Computed values

Task: estimate the r²SCAN+rVV10 result for mercury(II) bromide iodide (P213, no. 198).
Answer: theoretical density 5.93 g/cm3, energy relative to the most stable decomposition products 55 meV per atom and cohesive energy per atom 1.61 eV per atom

Q: What does r²SCAN give for Ba2SnAs2S6 (P-3, no. 147)?
A: The theoretical density is 3.96 g/cm3, the energy relative to the most stable decomposition products is 58 meV per atom and the cohesive energy per atom is 3.89 eV per atom.

Task: estimate the r²SCAN result for AgHgO2 (P21/c, no. 14).
Answer: theoretical density 9.32 g/cm3, energy relative to the most stable decomposition products 18 meV per atom, cohesive energy per atom 2.52 eV per atom and total DOS at the Fermi energy 0.23 per eV per atom

Q: What does r²SCAN+rVV10 give for ScUS3 (Cmcm)?
A: The theoretical density is 6.02 g/cm3, the energy relative to the most stable decomposition products is -37 meV per atom and the cohesive energy per atom is 5.98 eV per atom.